Calculated properties

non-crystalline HfO2 with 6.7 surface OH groups per square nanometer, bis(cyclopentadienyl)ruthenium adsorbed, 1.19 nm² surface unit cell
functional: rev-vdW-DF2//r²SCAN+rVV10
remark: not checked against measurements; one patch of a glass that a learned potential made
molecular E_ads, negative for exothermic adsorption: -0.88 eV

clean W(110), methoxo(methyl)bis(methylcyclopentadienyl)hafnium adsorbed on a full inhibitor layer of butanethiol (bound by BuSH → C4H9* + S* + ½ H2; 2.7 per nm²), 1.48 nm² surface unit cell
functional: rev-vdW-DF2//r²SCAN+rVV10
remark: not checked against measurements
molecular E_ads, negative for exothermic adsorption: -0.81 eV

bare TiN(100) surface, TiCl4 adsorbed on a full inhibitor layer of bis(dimethylamino)dimethylsilane (bound by SiMe2(NMe2)2 → SiC4H12N* + C2H6N*; 1.1 per nm²), 1.78 nm² surface unit cell
functional: optB88-vdW//r²SCAN+rVV10
remark: not checked against measurements
molecular E_ads, negative for exothermic adsorption: -2.69 eV

non-crystalline SiO2 with 4.1 surface OH groups per square nanometer, aniline adsorbed, 1.45 nm² surface unit cell
functional: ωB97M-V//r²SCAN+rVV10
remark: not checked against measurements; one patch of a glass that a learned potential made; the slab has a lower form
molecular E_ads, negative for exothermic adsorption: -1.17 eV

amorphous Si3N4 with 4.3 NH2 and 4.3 NH per nm², tetrakis(dimethylamido)hafnium adsorbed on a full inhibitor layer of benzotriazole (bound by benzotriazole + NH2* → C6H4N3* + NH3; 3.4 per nm²), 1.16 nm² cell
functional: HSE06-D3(BJ)//r²SCAN+rVV10
remark: not checked against measurements; one patch of a glass that a learned potential made; the slab has a lower form
molecular E_ads, negative for exothermic adsorption: -0.75 eV

non-crystalline Al2O3 with 7.2 surface OH groups per square nanometer, methoxo(methyl)bis(methylcyclopentadienyl)hafnium adsorbed, 2.22 nm² surface unit cell
functional: r²SCAN+rVV10
remark: not checked against measurements; includes a rearrangement of the surface; one patch of a glass that a learned potential made; the slab has a lower form
molecular E_ads, negative for exothermic adsorption: -1.46 eV

clean Ru(0001), HfCl4 adsorbed on a full inhibitor layer of butylphosphonic acid (bound by BuPO3H2 → PC4H10O3* + ½ H2; 5.7 per nm²), 1.57 nm² surface unit cell
functional: r²SCAN+rVV10
remark: not checked against measurements; the reference layer relaxed to a lower form
molecular E_ads, negative for exothermic adsorption: -0.43 eV

clean Cu(111), isopropoxodimethylaluminium adsorbed, 0.88 nm² surface unit cell
functional: RPBE//r²SCAN+rVV10
remark: not checked against measurements
molecular E_ads, negative for exothermic adsorption: 0.36 eV